monoclinic KScHf2O6 (No. 12) by GGA-PBE -> mean distance from the Sc site to its 6 nearest neighbours 2.140 Å
monoclinic AuScBr4 (No. 12) by PBE+D3(BJ) -> mean distance from the Sc site to its 6 nearest neighbours 2.673 Å
monoclinic ScSbSTe2 (No. 8) by GGA-PBEsol -> mean distance from the Sc site to its 6 nearest neighbours 2.822 Å
monoclinic scandium niobate (No. 4) by GGA-PBEsol -> mean distance from the Sc site to its 6 nearest neighbours 2.134 Å
monoclinic Sc2SiGeO7 (No. 8) by GGA-PBEsol -> mean distance from the Sc site to its 6 nearest neighbours 2.120 Å
monoclinic H3ScO3 (No. 14) by PBE+D3(BJ) -> mean distance from the Sc site to its 6 nearest neighbours 2.126 Å
monoclinic YScSi2O7 (No. 5) by GGA-PBEsol -> mean distance from the Sc site to its 6 nearest neighbours 2.114 Å
monoclinic Cu2ScAlO4 (No. 10) by GGA-PBE -> mean distance from the Sc site to its 6 nearest neighbours 2.111 Å
monoclinic ordered Sc2Se1.5Te1.5 (No. 10) by PBE+D3(BJ) -> mean distance from the Sc site to its 6 nearest neighbours 2.809 Å
monoclinic La2ScAlO6 (No. 12) by r²SCAN -> mean distance from the Sc site to its 6 nearest neighbours 2.082 Å
monoclinic LuScSi2O7 (No. 5) by GGA-PBE -> mean distance from the Sc site to its 6 nearest neighbours 2.142 Å
monoclinic AuScCl4 (No. 12) by PBE+D3(BJ) -> mean distance from the Sc site to its 6 nearest neighbours 2.511 Å
Ga3ScO6 (Cm) by GGA-PBEsol -> mean distance from the Sc site to its 6 nearest neighbours 2.097 Å
monoclinic ScSbTe3 (No. 9) by GGA-PBE -> mean distance from the Sc site to its 6 nearest neighbours 2.993 Å
InScO3 (C2/m) by GGA-PBEsol -> mean distance from the Sc site to its 6 nearest neighbours 2.140 Å
monoclinic ScGaO3 (No. 12) by GGA-PBEsol -> mean distance from the Sc site to its 6 nearest neighbours 2.114 Å